Calculated properties

We ran r2SCAN on Y2Hf2O5S2 (I4/mmm) and found that its static dielectric constant κ is 15.3.